Simulation summary

MgMnTe2 in P3m1, no. 156, Mn(Mg)× (site 3 of 3), simulation box of 36 atoms | DFT-PBEsol | net spin magnetisation per cell 50 μ_B | largest atomic spin magnetic moment 4.322 μ_B
HfSSe in Cm, no. 8, atomically thin sheet, N = 2 layers | DFT (LDA) (remark: doubtful) | ionization potential 6.0 eV